Computed values

## Ta4CrSi3 [I4/mcm, no. 140]
r2SCAN results
shear modulus: 119 GPa
Young's modulus: 299 GPa
Poisson ratio: 0.26
density: 11.8 g/cm³
hydrostatic bulk modulus: 206 GPa
universal anisotropy index: 0.22

## Ag3NiBr8 [C2/m, no. 12]
HSE06 results
theoretical least direct gap: 0.70 eV

## Ta3NbMn8 [P3m1, no. 156]
r2SCAN results
states at the Fermi level: 0.74 per eV per atom

## Co2NiPdN [P4/mmm, no. 123]
r2SCAN results
net magnetic moment: 0.92 μB per atom

## C14H20O2 [P-1, no. 2]
r2SCAN+rVV10 shifted to the HSE06 gap results
onset of direct absorption at 1 per μm: 4.43 eV
theoretical onset above band gap: 0.01 eV
onset of direct absorption at 10 per μm: 4.48 eV
direct absorption at 589 nm: 0.00 per μm
efficiency of an ideal solar cell 0.5 μm thick by direct absorption: 0.0 %

## C10H10Br8N2Sn [P-1, no. 2]
r2SCAN+rVV10 results
mean electron effective mass: 2.20 electron masses

## NiRu2Ir6 [C2/m, no. 12]
r2SCAN results
permittivity at 633 nm (ε1): -27
permittivity at 633 nm (ε2): 40

## C7H5CuN5O3 [P-1, no. 2]
r2SCAN+rVV10 shifted to the HSE06 gap results
onset of direct absorption at 1 per μm: 4.24 eV
theoretical onset above band gap: 0.22 eV
onset of direct absorption at 10 per μm: 4.99 eV
direct absorption at 589 nm: 0.00 per μm
efficiency of an ideal solar cell 0.5 μm thick by direct absorption: 0.0 %

## BaRuIrGe2 [I-4m2, no. 119]
r2SCAN results
electrons per atom (filled shells, Ba 5p): 6.0
band centre from the Fermi level (filled shells, Ba 5p): -13.32 eV
electrons per atom (filled shells, Ru 4d): 7.6
band centre from the Fermi level (filled shells, Ru 4d): -2.08 eV
electrons per atom (filled shells, Ir 5d): 8.2
band centre from the Fermi level (filled shells, Ir 5d): -2.83 eV

## V12Ge3P [Pmmm, no. 47]
r2SCAN results
states at the Fermi level per eV per atom of its element (V 3d): 1.47
states at the Fermi level per eV per atom of its element (Ge 4s): 0.014
states at the Fermi level per eV per atom of its element (Ge 4p): 0.16
states at the Fermi level per eV per atom of its element (P 3p): 0.094

## VWIrPt [Pmmm, no. 47]
r2SCAN results
nearest neighbours (Ir–Pt): 2.72 Å
nearest neighbours (V–W): 2.72 Å

## V4MoS8 [P63/mmc, no. 194]
r2SCAN results
mean Bader charge (V): 1.41 e
mean Bader charge (Mo): 1.45 e
mean Bader charge (S): -0.89 e